DFT results

Calculations on Fe10 O11 (P-1) with r²SCAN+U yield a formation energy of -1.5 eV per atom.
With DFT (r2SCAN), we obtain for Cr1 Fe4 Pd1 (F-43m) a formation energy of 0.0 eV per atom.
With DFT (r2SCAN), we obtain for Ag14 Cu1 Mg1 (Amm2) a formation energy of 0.0 eV per atom.
Calculations on F1 Mo1 O4 Sc1 (C2/m) with DFT (r2SCAN) yield a formation energy of -3.0 eV per atom.
Calculations on C30H14CuF8O4 (P-1) with r²SCAN+rVV10 yield a formation energy of -0.4 eV per atom.
With DFT (r2SCAN), we obtain for Cu1 Pd6 Pt2 (C2/m) a formation energy of 0.0 eV per atom.
Calculations on C26H20FeN10O4S2 (P-1) with r²SCAN+rVV10 yield a formation energy of -0.1 eV per atom.
With DFT (r2SCAN), we obtain for Ba1 Be2 F8 K2 (R-3m) a formation energy of -3.6 eV per atom.
Calculations on ordered Mg0.75Zn0.25Pd3 (P4/mmm) with DFT (r2SCAN) yield a formation energy of -0.4 eV per atom.
With DFT (r2SCAN), we obtain for CaPdGa4 (Cmcm) a formation energy of -0.5 eV per atom.
With DFT (r2SCAN), we obtain for B2 Co5 Ga1 Hf2 (P4/mbm) a formation energy of -0.5 eV per atom.
Calculations on Dy1 O2 Pm1 Se1 (P21/m) with DFT (r2SCAN) yield a formation energy of -3.4 eV per atom.
With DFT (r2SCAN), we obtain for K1 O6 Os1 Pb2 (P21/c) a formation energy of -1.3 eV per atom.
Calculations on RaAg2GeSe4 (I222) with r²SCAN+rVV10 yield a formation energy of -0.8 eV per atom.
Calculations on Ni3 Rb2 Te4 (Fmmm) with r²SCAN+rVV10 yield a formation energy of -0.5 eV per atom.
Calculations on Ba2 Pd6 Pt1 Sb1 (C2/m) with DFT (r2SCAN) yield a formation energy of -0.6 eV per atom.
With DFT (r2SCAN), we obtain for Au2 La4 Pt1 Rh1 (P2/m) a formation energy of -0.9 eV per atom.
Calculations on ordered Y2Sn0.25Ge0.75Te (R-3m) with r²SCAN+rVV10 yield a formation energy of -1.4 eV per atom.
With DFT (r2SCAN), we obtain for Ca1 Cu1 In1 (Pnma) a formation energy of -0.4 eV per atom.
With DFT (r2SCAN), we obtain for Ga1 Ni1 Sb1 (F-43m) a formation energy of -0.2 eV per atom.
Calculations on TlBa2LaCu2O7 (Pmm2) with r²SCAN+U yield a formation energy of -2.1 eV per atom.
Calculations on Bi2 Ge1 La4 Se1 (P2/m) with r²SCAN+rVV10 yield a formation energy of -1.5 eV per atom.
Calculations on Cd1 La2 O2 Se2 (P42/nmc) with DFT (r2SCAN) yield a formation energy of -2.7 eV per atom.
With r²SCAN+rVV10, we obtain for Cs2PaTeI5 (I4mm) a formation energy of -1.4 eV per atom.
With DFT (r2SCAN), we obtain for C1 Ti1 Zn1 Zr2 (P4/mmm) a formation energy of -0.5 eV per atom.
With DFT (r2SCAN), we obtain for Cu1 Hf1 Pt1 Rh1 (Pmmm) a formation energy of -0.8 eV per atom.
Calculations on Cu1 In3 La3 (C2/m) with DFT (r2SCAN) yield a formation energy of -0.5 eV per atom.
With DFT (r2SCAN), we obtain for Cu1 Fe1 Pd4 (Cmmm) a formation energy of -0.2 eV per atom.
With DFT (r2SCAN), we obtain for NaCm3SiS7 (P63) a formation energy of -1.8 eV per atom.
With DFT (r2SCAN), we obtain for V3SnN (Cmcm) a formation energy of -0.6 eV per atom.
Calculations on Ce3 O12 Sr1 Ti4 (Pm) with r²SCAN+U yield a formation energy of -3.5 eV per atom.
Calculations on MgPt3Zn2 (Cmmm) with DFT (r2SCAN) yield a formation energy of -0.7 eV per atom.